DFT results

At the RPBE level, Zr2WTiSi4 (space group Pm) (-1.6% uniaxial strain along [100]) shows a calculated E$_{gap}$ of 0.00 eV.